Crystal, Symmetry, Case, Functional, Density of states within about 0.4 eV of the Fermi level [states/eV per atom], Spin polarisation near the Fermi level [%], Net spin moment of the cell [μB], Largest spin moment on one atom [μB]
PdNi7, P4/mmm, "Au substituting for Pd, 25% Au", BEEF-vdW, 1.451, -66.60, 17.79, 0.661